Simulation summary

Task: estimate the rev-vdW-DF2//r2SCAN+rVV10 result for the reaction NH3(g) + Cl* → NH2* + HCl(g) (exchange with a surface group; the molecule's H atom bonds to the surface group's Cl atom, and the rest of the molecule stays on the surface) at a surface In atom on InN(0001) with H background coverage around the reaction site (H on three top atoms in four, a neighbouring In bears H, 1.30 nm² cell) (remark: not checked against measurements).
Answer: adsorption energy prior to reaction, negative for binding -1.62 eV and reaction energy with both reactants and products at infinite separation 0.75 eV

Task: estimate the HSE06-D3(BJ)//r2SCAN+rVV10 result for the etch step Br2(g) → Br (on 1 Ge) + Br (on 1 O) (Br2 breaking its Br-Br bond) on bare (110)-oriented rutile GeO$_2$ surface (1.07 nm² cell) (remark: not checked against measurements; sensitive to the slab's thickness).
Answer: pre-reaction adsorption energy (negative = favorable) -0.74 eV and E(product) − E(separated reactants) -0.51 eV